Formula	System	Functional	Remark	Result
a-SiO2 (4.1 OH/nm²)	reaction O-H* + AlMe2(OiPr) → O-AlMe(OiPr)* + CH4 (AlMe2(OiPr) = isopropoxodimethylaluminium) at a full inhibitor layer of bis(dimethylamino)dimethylsilane (bound by SiMe2(NMe2)2 + H* → SiC4H12N* + C2H7N; 2.1 per nm²), less one molecule per cell,, 1.45 nm² supercell	r2SCAN+rVV10	one patch of a glass that a learned potential made; the reference layer relaxed to a lower form; the slab has a lower form	reacting H···C separation at the transition state 1.54 Å; reacting Al···O separation at the transition state 1.81 Å; reacting oxygen–hydrogen distance at the transition state, shortest of 3 1.07 Å; longest of 3 reacting O–H distances in the TS geometry 1.35 Å; reacting Al···C separation at the transition state 2.04 Å
H-transfer step from adsorbed SiH3 to the Ni(111) surface, SiH3* → SiH2* + H*	-	harmonic transition-state theory on rev-vdW-DF2	this method missed its lab check on barriers	lg(k_rev/s⁻¹) at 300 °C, site-normalised, unit coverages 10.5
a-In–Ga–Zn–O with cation ratio In:Ga:Zn = 2:1:1	In atom (bonded to 4 O at 2.04 to 2.11 Å), defect-free, melt-quenched sample 7	r2SCAN meta-GGA	such values missed their lab check, which had only other elements; a learned potential made the glass; the sign means little, as η is near 1	C_Q(¹¹⁵In) 204 MHz; EFG tensor asymmetry 0.93
H-terminated Si(001)-(2×1)	reaction Si3H8(g) + H* → SiH3* + Si2H6(g) (exchange with a surface group; the molecule's Si atom gives one of its own H atoms to the leaving group, and takes the surface's) at a surface Ge atom next to Ge, 2.36 nm² surface cell	rev-vdW-DF2//r2SCAN+rVV10	not checked against measurements	E_ads before reaction (negative = bound) -0.44 eV; overall reaction energy, from separated reactants to separated products -0.38 eV; reaction energy ΔE, separated reactants → adsorbed products (before desorption) -0.62 eV; desorption energy E_des (gaseous product) 0.24 eV